Computed values

[MACE-MPA-0 (machine-learned potential)] Ac4Cu4O4S3Se (space group I4mm): volume per atom = 19.1 Å^3/atom
[MACE-MPA-0 (machine-learned potential)] Ge2Ni4PdPt3Ti2 (space group I4mm): volume per atom = 14.3 Å^3/atom
[r2SCAN+rVV10] Br2Cl6MoW (space group Imm2): volume per atom = 24.3 Å^3/atom
[MACE-MPA-0 (machine-learned potential)] InLaOSe2 (space group P4/nmm): volume per atom = 23.2 Å^3/atom